Zr on nitride planes Al·Al·Al·Al·Al·Al·Al·Ga on GaN at +0.5% strain
functional: LDA
remark: planes in order from the GaN
2DEG density: 24.9 10¹²/cm²
⟨ΦB⟩: 1.41 eV
minimum nitride-plane buckling: 0.54 angstrom
2DEG depth: 11.3 angstrom
subband level spacing ΔE_sub: 0.299 eV

NbC/(AlN)_10/GaN heterostructure (ε = −2%, In position: channel plane 3)
functional: PBE
remark: planes in order from the GaN
2DEG density: 17.7 10¹²/cm²
minimum nitride-plane buckling: 0.61 angstrom
2DEG depth: 5.97 angstrom
subband level spacing ΔE_sub: 1.12 eV

TiN on nitride planes Al·Al·Al·Al·Al·Al·Al·Al·Ga on GaN at −2.4% strain, In in channel plane 3
functional: DFT (PBEsol)
remark: planes in order from the GaN
2DEG density: 19.1 10¹²/cm²
minimum nitride-plane buckling: 0.60 angstrom
2DEG depth: 5.76 angstrom
subband level spacing ΔE_sub: 1.18 eV

MoN on nitride planes Al·Al·Al·Al·Al·Al·Al·Al·Al·Al·Al·Al·Ga on GaN at +0% strain, In in channel plane 2
functional: PBE
remark: planes in order from the GaN
2DEG density: 37.5 10¹²/cm²
⟨ΦB⟩: 1.49 eV
minimum nitride-plane buckling: 0.57 angstrom
2DEG depth: 3.69 angstrom
subband level spacing ΔE_sub: 0.868 eV

TiC on nitride planes Al·Al·Al·Al·Al·Al·Al·Al·Al·Al·Al·Al·Al on GaN at −1% strain, In in channel plane 2
functional: PBE
remark: planes in order from the GaN
2DEG density: 16.5 10¹²/cm²
minimum nitride-plane buckling: 0.59 angstrom
2DEG depth: 3.82 angstrom
subband level spacing ΔE_sub: 0.903 eV